First-principles data

When tetragonal ScPdSb2 (space group #129) is calculated with PBEsol+SOC, the density of states within about 0.4 eV of the Fermi energy is 0.586 states/eV per atom.
We ran SG4 on trigonal PtSn2Nb2S10 (space group #164) (pressure: 4 GPa) and found that its density of states within about 0.4 eV of the Fermi energy is 0.268 states/eV per atom.
When orthorhombic BaCa2Zn11 (space group #71) (+3.38% shear, axes [001] and [100]) is calculated with DFT (LDA), the density of states within about 0.4 eV of the Fermi energy is 0.362 states/eV per atom.
When orthorhombic Co5Al7 (space group #38) (+4.5% shear, axes [100] and [010]) is calculated with DFT-PBEsol, the density of states within about 0.4 eV of the Fermi energy is 0.824 states/eV per atom, the spin polarisation in the vicinity of the Fermi level is -10.35 %, the largest local spin magnetic moment μ_spin is 0.292 μB, the strain energy per atom is 8.563 meV/atom and the shear stress σs is 4.872 GPa.
We ran DFT-PBEsol on hexagonal Nb3AlN2 (space group #194) ((0001)-plane biaxial strain: -3%) and found that its density of states within about 0.4 eV of the Fermi energy is 0.600 states/eV per atom, its strain energy per atom is 20.06 meV/atom and its mean in-plane stress σ∥ (positive = tensile) is -1.346 GPa.
When rhombohedral Sr2CaLaNi8 (space group #160) (pressure: 4 GPa) is calculated with DFT (r2SCAN), the density of states within about 0.4 eV of the Fermi energy is 0.691 states/eV per atom.
When orthorhombic Ti6Fe5Al (space group #71) is calculated with DFT (r2SCAN), the density of states within about 0.4 eV of the Fermi energy is 0.748 states/eV per atom.
We ran BEEF-vdW on monoclinic InB5P3As3 (space group #8) (+4.5% shear, axes [100] and [010]) and found that its density of states within about 0.4 eV of the Fermi energy is 0.123 states/eV per atom, its strain energy per atom is 7.592 meV/atom and its shear stress σs is 3.619 GPa.